| formula | symmetry | case | theory | remark | result |
|---|---|---|---|---|---|
| RP-phase Sr₄Sn₃O₁₀ | - | σ = 0, P21/c, ideal-RP-cell axes a ≤ b, monodomain, 0 K, clamped (fixed-strain) response | r2SCAN+rVV10 with PBEsol's Born charges and ε∞ | the Ruddlesden-Popper cell can't hold tilts that may lower it | static εr (E ∥ a) 17.3; static permittivity εb 17.3; c-axis static dielectric constant 13.4 |
| alpha-aluminum(III) oxide | - | silver substituting for aluminum, charge 0, spin 1, about C3 symmetry, nucleus: O with 4 Al at 1.84 to 2.00 Å, 4.2 Å from the atom with the most spin, mean of 3 alike | DFT-HSE06 | - | p-orbital spin population in the atom's PAW sphere 0.010 electrons |
| reaction Rh(CH2CHCH2)(CO)2* → Rh(CH2CHCH2)(CO)* + CO* on Si-terminated MnP-type RhSi(011) (axes b < a < c) precovered with 7.6 CH3 per nm² | - | A = 1.58 nm² | harmonic transition-state theory on rev-vdW-DF2 | this method missed its lab check on clean surfaces' barriers; the barrier may be far too high, as the path may not begin at the reactant's lowest pose; the layer rearranges into a higher form than its reference, and a lower one may exist; the search may have missed a lower arrangement of the layer; may be too fast, as any rise to the separated fragments isn't counted | log₁₀ of the reaction probability per gas-surface collision at 300 °C, without blocking by the layer -8.4 |
| Rh in place of one Ta atom 4.2 Å below the Si-terminated TaSi2(10-12) surface | - | - | rev-vdW-DF2 | this method missed its lab check on pure metals | substitution energy E_sub (Rh on the Ta site, elemental solid reference states) 0.91 eV |
| Ge- and Ce-codoped o-ZrO₂ (Pca2₁), Ge at 6.25% and Ce at 6.25% of the cation sublattice | - | fully relaxed, single Zr₂₈Ge₂Ce₂O₆₄ SQS | r2SCAN+rVV10 | - | average Bader charge per Ge atom 2.50 e; average Bader charge per Zr atom 2.69 e; average Bader charge per Ce atom 2.42 e; average Bader charge per O atom -1.33 e |
| 2H-tungsten(IV) sulfide | - | hydrogen interstitial paired with a tungsten-site vacancy, 2H polytype, at the measured lattice, charge -1, Cs symmetry, local vibrational mode: the 2nd highest of 3, a bend or wag of H across its bond to S | RPBE | the ground state's spin is unsure | harmonic frequency ω 684 cm-1 |
| Ni in place of one Si atom 0.5 Å below the Si/Ti-terminated C54-TiSi2(131) surface | - | axes a < b < c, Ni relaxes off the site | RPBE on rescaled rev-vdW-DF2 geometries | the same calculation in rev-vdW-DF2 missed its lab check on pure metals; metastable, as a structure with a displaced host atom lies lower | substitutional defect formation energy E_f (μ_Ni from ferromagnetic bulk Ni, μ_Si from bulk Si) 0.31 eV; energy of segregation from the corresponding site 4.6 Å deep to this site (negative if favorable) -0.75 eV |
| ZrB2 | P6/mmm | O trapped at a vacancy of Zr, O next to 2 B, including the vacancy's formation, O taken from O2 gas, removed Zr referred to the pure element | RPBE on rescaled r2SCAN geometries | not checked against measurements | dissolution energy neglecting zero-point vibrations 4.98 eV; heat of solution with the ZPE correction calculated in r2SCAN 5.03 eV |